[r²SCAN] MnFe4Ga (P-1), (011) surface: surface energy = 2.17 J/m2
[r2SCAN+U] Bi3CuO6 (No. 10): energy of formation = -1.14 eV/atom